Formula & Symmetry & Functional & ħω_p (intraband, unscreened) [eV] & Lowest principal unscreened plasma frequency [eV] & Lowest plasmon energy [eV] & Solar-weighted absorptance of an optically thick sample [%] & Daylight transmission at 10 nm thickness [%] & Hyperbolic bandwidth [eV] \\
\hline
Mg3 Pt12 Sc1 & P4/mmm & r²SCAN & 5.35 & 4.66 & 20.79 & 34 & 13 & 0.00 \\
Ga4 Mg2 Y1 & C2/c & r²SCAN & 3.97 & 2.79 & 13.57 & 40 & 18 & 0.00 \\